(100)-oriented Ga3NSb2 surface in I-4m2, 7.8 Å film; RPBE; work function Φ: 4.04 eV
SrSi2 in P4332, (001) surface, 8.1 Å film; GGA-PBEsol; work function Φ: 3.63 eV
(100)-oriented CrMnB8 surface in C2/m, 10.8 Å film; r2SCAN+rVV10; work function Φ: 5.40 eV
CoPd, film with its surfaces parallel to the (100) planes, about 8 Å thick ({110} on the underlying cubic axes); GGA-PBEsol; work function Φ: 4.60 eV
indium, film with its surfaces parallel to the (100) planes, about 8 Å thick, with Sn for the outermost In; GGA-PBE; work function Φ: 3.96 eV
ZrTiSi2 in Pmn21, (100) surface, 5.6 Å film; GGA-PBEsol; work function Φ: 3.97 eV
(001)-oriented B20 cobalt monosilicide surface, 8.8 Å film; DFT-LDA; work function Φ: 4.73 eV; vs experiment: CoSi (P213): work function 4.87 eV (polycrystal)
SnCSi in P3m1, (11-20) surface, 5.5 Å film; GGA-PBEsol; work function Φ: 4.76 eV